Computed values

Compound & Space group & System & Method & Remark & Formation energy [eV] \\
\hline
Ge2Si3 & Cm & neutral Ge vacancy (next to 4 Si), 30-atom cell, Si-rich & DFT (LDA) & doubtful: it includes the strain energy of another functional's geometry & 3.79 \\
ZrWCB & R3m, No. 160 & neutral W interstitial (W_i), 28-atom supercell, referenced to the pure elements & PET-OMat-S (machine-learned potential) & - & 7.84 \\
GaBP2 & R3m & neutral P vacancy (next to 3 B and 1 Ga), under +1% of biaxial strain in the (0001) plane ({111} on the underlying cubic axes), 28-atom cell, from the pure elements & DFT-PBE & - & 3.16 \\
In4PAsSb2 & P3m1 & neutral Sb-on-P antisite, under -0.75% of biaxial strain in the (0001) plane (on the ordered crystal's own axes), 32-atom cell, from the pure elements & DFT-PBEsol & - & 0.22 \\
PdNb2S3Se3 & - & neutral Se monovacancy (V_Se) (site 1 of 3) in a sheet, 27-atom supercell, referenced to the pure elements & DFT (r2SCAN) & - & 2.33 \\
HfTaNbC3 & I4mm, No. 107 & neutral Nb monovacancy (V_Nb), 30-atom supercell, referenced to the pure elements & DFT-PBE & - & 4.87 \\
TiNbRu4Al2 & R-3m, No. 166 & neutral Ti monovacancy (V_Ti), 32-atom supercell, referenced to the pure elements & DFT-PBE & doubtful: it includes the strain energy of another functional's geometry & 4.77 \\
hcp Al & P63/mmc, No. 194 & neutral interstitial H (H_i), 48-atom supercell, referenced to the pure elements & PET-MAD-S 1.6 (machine-learned potential) & - & 1.08 \\
ZrSnTe & P4/nmm, No. 129 & neutral Zr interstitial (Zr_i), 24-atom supercell, referenced to the pure elements & DFT-PBE & - & 3.94 \\
Hf5ZrN6 & P-6m2, No. 187 & neutral N monovacancy (V_N) (site 2 of 3), 48-atom supercell, referenced to the pure elements & PET-OMat-S (machine-learned potential) & - & 3.48 \\
CdSbS2Br & C2/m, No. 12 & neutral Sb monovacancy (V_Sb), 30-atom supercell, referenced to the pure elements & DFT-PBEsol & - & 3.39 \\
Hf4SnGeSi2O16 & P-4m2, No. 115 & neutral Sn on the Hf site (Sn_Hf) (site 3 of 3), 24-atom supercell, referenced to the pure elements & SevenNet-0 (machine-learned potential) & - & 6.54 \\
In2AsSb & P3m1, No. 156 & neutral In monovacancy (V_In) (next to 1 As and 3 Sb), 36-atom supercell, referenced to the pure elements & SevenNet-0 (machine-learned potential) & - & 1.14 \\
Ti3CrN4 & P4/mmm & neutral Cr vacancy, 32-atom cell, from the pure elements & DFT-PBEsol & - & 0.68 \\
2H-WS2 & P63/mmc & neutral S vacancy, 24-atom cell, W-rich & revTPSS & doubtful: it includes the strain energy of another functional's geometry & 2.12 \\
MgZn4SSe4 & R3m, No. 160 & neutral Se monovacancy (V_Se) (site 3 of 4), 30-atom supercell, referenced to the pure elements & DFT-PBEsol & - & 3.53 \\
LuThAl6 & P-6m2 & neutral He interstitial, 24-atom cell, from the pure elements & r2SCAN+SOC & doubtful: it includes the strain energy of another functional's geometry & 3.12 \\
Al2Ga2PSb3 & Amm2, No. 38 & neutral P interstitial (P_i), 32-atom supercell, referenced to the pure elements & DFT (LDA) & doubtful: it includes the strain energy of another functional's geometry & 1.49 \\
Hf2Zr2C3N & R-3m, No. 166 & neutral Hf on the Zr site (Hf_Zr), 32-atom supercell, referenced to the pure elements & DFT-PBEsol & - & -0.12 \\
W3MoGeSi7 & Cm, No. 8 & neutral W monovacancy (V_W) (site 1 of 3), 36-atom supercell, referenced to the pure elements & DFT-PBEsol & - & 2.96 \\
CaAl2Si2 & P-3m1 & neutral Si vacancy, under +1% of biaxial strain in the (0001) plane, 30-atom cell, from the pure elements & DFT-PBEsol & doubtful: it includes the strain energy of another functional's geometry & 1.91 \\
IrCo2Ni3Al6 & I4/mmm, No. 139 & neutral Al monovacancy (V_Al) (14-fold site), 24-atom supercell, referenced to the pure elements & LAK & doubtful: it includes the strain energy of another functional's geometry & 2.64 \\
Zn4GeSiO8 & I-4, No. 82 & neutral O monovacancy (V_O) (next to 1 Si), 28-atom supercell, referenced to the pure elements & PBE+D3 & doubtful: it includes the strain energy of another functional's geometry & 4.83 \\
PdTaNbS6 & Cm, No. 8 & neutral S interstitial (S_i), 27-atom supercell, referenced to the pure elements & PBE+D3(BJ) & - & 1.17 \\
Y2PF3 & Cmmm & neutral P vacancy, 24-atom cell, from the pure elements & DFT-PBEsol & - & 3.30 \\
Ge3C & P63mc & neutral Ge-on-C antisite, 32-atom cell, C-rich & PET-MAD-S 1.6 (machine-learned potential) & - & -2.07 \\
As4P & Cm & neutral As vacancy (site 4 of 8), 30-atom cell, P-rich & PET-OMat-S (machine-learned potential) & doubtful: it includes the strain energy of another functional's geometry & 1.06 \\
CdHgTe2 & P3m1, No. 156 & neutral Te on the Cd site (Te_Cd), 36-atom supercell, referenced to the pure elements & DFT (r2SCAN) & - & 2.44 \\
Mg2GeSiO6 & R3, No. 146 & neutral Si on the Ge site (Si_Ge), 40-atom supercell, referenced to the pure elements & DFT (r2SCAN) & doubtful: it includes the strain energy of another functional's geometry & -2.80 \\
Sc3Al2GaN6 & R3, No. 146 & neutral Sc monovacancy (V_Sc), 24-atom supercell, referenced to the pure elements & AM05 & doubtful: it includes the strain energy of another functional's geometry & 10.00 \\
C15 MgCu2 & - & neutral interstitial O (O_i), Cu-rich limit, 24-atom supercell & DFT-PBEsol & - & -1.93 \\
BaSrTi2O6 & P4mm, No. 99 & neutral O monovacancy (V_O) (site 4 of 4), 30-atom supercell, referenced to the pure elements & SevenNet-0 (machine-learned potential) & - & 5.20 \\